| Formula | Space group | System | Method | Remark | Result |
|---|---|---|---|---|---|
| hexagonal Co | P6₃/mmc | [10-10] compression with full transverse and shear relaxation | DFT-PBEsol | - | frequency of the softest non-translational phonon mode in a small supercell under 8% compressive strain (negative values denote imaginary modes) 2.34 THz |
| cubic CoSi₂ | Fm-3m | fluorite-type structure, in uniaxial strain normal to (100), lateral lattice held | DFT-r2SCAN | run without spin, though a magnetic state lies lower at the highest stress | minimum phonon frequency over q-points commensurate with a small supercell at a tensile strain of 24% (excluding acoustic modes at Γ, imaginary given as negative) 1.35 THz |
| rhombohedral Al₂O₃ | R-3c | α-Al2O3 structure type, shear plane (0001), shear direction [2-1-10], other σij = 0 | DFT-r2SCAN | - | lowest vibrational frequency of a small supercell strained 17.5% in shear (rigid translations removed, imaginary shown as negative) 3.98 THz |
| tetragonal WSi₂ | I4/mmm | C11b, tension ∥ [001], all other σij = 0 | DFT-r2SCAN | past the first instability in r2SCAN | minimum phonon frequency over q-points commensurate with a small supercell at a tensile strain of 10% (excluding acoustic modes at Γ, imaginary given as negative) -1.16 THz; minimum phonon frequency over q-points commensurate with a small supercell at a tensile strain of 15% (excluding acoustic modes at Γ, imaginary given as negative) -3.29 THz |
| cubic NiAl | Pm-3m | [111] tensile deformation with full transverse and shear relaxation | DFT-r2SCAN | - | minimum phonon frequency over q-points commensurate with a small supercell at a tensile strain of 10% (excluding acoustic modes at Γ, imaginary given as negative) 1.48 THz; minimum phonon frequency over q-points commensurate with a small supercell at a tensile strain of 12.5% (excluding acoustic modes at Γ, imaginary given as negative) 0.34 THz |
| InP | F-43m | in shear on (001) along [100], other stresses relaxed | DFT-r2SCAN | - | lowest vibrational frequency of a small supercell strained 28% in shear (rigid translations removed, imaginary shown as negative) 1.40 THz |
| cubic Si | Fd-3m | [100] compression with full transverse and shear relaxation | DFT-r2SCAN | - | frequency of the softest non-translational phonon mode in a small supercell under 16% compressive strain (negative values denote imaginary modes) 3.60 THz |
| tetragonal MoSi₂ | I4/mmm | C11b, tension ∥ [110], all other σij = 0 | DFT-r2SCAN | past the first instability in r2SCAN | minimum phonon frequency over q-points commensurate with a small supercell at a tensile strain of 12.5% (excluding acoustic modes at Γ, imaginary given as negative) -3.08 THz; minimum phonon frequency over q-points commensurate with a small supercell at a tensile strain of 15% (excluding acoustic modes at Γ, imaginary given as negative) -4.60 THz; minimum phonon frequency over q-points commensurate with a small supercell at a tensile strain of 17.5% (excluding acoustic modes at Γ, imaginary given as negative) -5.57 THz |